Computed values

Q: What does r2SCAN give for Mo5Ge3 (space group I4/mcm) (remark: doubtful: it includes the strain energy of another functional's geometry)?
A: The formation energy from the elements is -0.13 eV per atom.